DFT results

hybrid DFT (HSE06) gives P on S's site next to a vacancy of Mo in 2H-MoS2 in P63/mmc (remark: P_S–v_Mo can rearrange into a lower defect) a total magnetisation (charge state -2) of 1 Bohr magnetons. hybrid DFT (HSE06) gives arsenic incorporated on the nitrogen sublattice paired with silicon incorporated on the gallium sublattice in GaN a total magnetisation (charge state +1) of 0 Bohr magnetons. hybrid DFT (HSE06) predicts that a gallium-on-arsenic antisite defect in GaAs (remark: another spin is within 0.1 eV) has a total magnetisation (charge state +1) of 3 Bohr magnetons and a total magnetisation (charge state 0) of 0 Bohr magnetons. hybrid DFT (HSE06) predicts that lanthanum incorporated on the hafnium sublattice paired with lanthanum incorporated on the zirconium sublattice in ordered Hf₀.₅Zr₀.₅O₂ in Pc (an ordered alloy) (remark: the host may rearrange around La_Hf–La_Zr(+1)) has a total magnetisation (charge state +1) of 1 Bohr magnetons. hybrid DFT (HSE06) predicts that strontium incorporated on the lanthanum sublattice paired with yttrium incorporated on the lanthanum sublattice in hexagonal La₂O₃ in P3̄m1 has a total magnetisation (charge state 0) of 1 Bohr magnetons and a total magnetisation (charge state -1) of 0 Bohr magnetons. hybrid DFT (HSE06) gives Al on Ga's site next to Al on Ga's site in InGaZnO4 in P2/m (an ordered alloy) a total magnetisation (charge state 0) of 0 Bohr magnetons. hybrid DFT (HSE06) predicts that Mg on Al's site next to a vacancy of Al in α-Al2O3 in R-3c (remark: Mg_Al–v_Al(-4) may not be converged; Mg_Al–v_Al can rearrange into a lower defect) has a total magnetisation (charge state -4) of 0 Bohr magnetons. hybrid DFT (HSE06) gives carbon incorporated on the oxygen sublattice paired with titanium incorporated on the gallium sublattice in β-Ga₂O₃ a total magnetisation (charge state +3) of 0 Bohr magnetons, a total magnetisation (charge state +1) of 0 Bohr magnetons and a total magnetisation (charge state -1) of 0 Bohr magnetons. hybrid DFT (HSE06) predicts that hafnium incorporated on the zirconium sublattice paired with lanthanum incorporated on the zirconium sublattice in monoclinic ZrO₂ (remark: the host may rearrange around Hf_Zr–La_Zr(+1)) has a total magnetisation (charge state +1) of 2 Bohr magnetons. hybrid DFT (HSE06) predicts that germanium incorporated on the aluminum sublattice paired with scandium incorporated on the aluminum sublattice in AlN (remark: some electrons of Ge_Al–Sc_Al(-2) may be the host's own) has a total magnetisation (charge state -2) of 1 Bohr magnetons. hybrid DFT (HSE06) predicts that the hydrogen interstitial in anatase TiO₂ has a total magnetisation (charge state +1) of 0 Bohr magnetons. hybrid DFT (HSE06) predicts that carbon incorporated on the arsenic sublattice paired with a vacant arsenic site in AlAs has a total magnetisation (charge state +2) of 0 Bohr magnetons, a total magnetisation (charge state 0) of 0 Bohr magnetons and a total magnetisation (charge state -2) of 0 Bohr magnetons.